{"formula": "rhombohedral Na2PbMnCl6", "sg": "No. 146", "xc": "r2SCAN+U+rVV10", "dNN(Mn–Cl) [Å]": 2.52, "dNN(Na–Cl) [Å]": 2.70, "dNN(Pb–Cl) [Å]": 2.82}
{"formula": "monoclinic CaWF5", "sg": "No. 14", "xc": "r2SCAN+U", "dNN(W–F) [Å]": 2.03, "dNN(Ca–F) [Å]": 2.20}